At the HSE06 level, SmTe2 (space group P4/nmm) (remark: 4f levels left out) shows a calculated bandgap of 0.00 eV.